Computed values

| Compound | Symmetry | Method | Result |
|---|---|---|---|
| Mg$_{3}$AgCu$_{2}$ | P-3m1 | DFT (PBEsol) | lowest ω$_{opt}$(Γ) (< 0 if imaginary) 79.70 1/cm; phonon-limited in-plane resistivity ρ$_{ab}$ at 300 K 4.298 micro-ohm cm; c-axis ρ$_{e}$-ph at 300 K 4.448 micro-ohm cm; dimensionless electron–phonon coupling λ$_{el}$-ph 0.263; electron mean free path at 300 K 21.06 nm |
| Ag2In3 | P-3m1 | HSEsol | DOS within ~0.2 eV of E$_{F}$ 0.323 states/eV per atom |